Simulation summary

When the reaction Ge2H6(g) → Ge2H5* + H* (dissociative adsorption) at the two atoms of one dimer (bare Ge and bare Ge) on otherwise Cl-saturated Ge(001)(2×1) (2.56 nm² cell) is calculated with r2SCAN+rVV10, the Ge-Ge internuclear distance across the new bond in the optimized product structure is 2.44 Å and the d(H-Ge) of the new bond, product is 1.53 Å.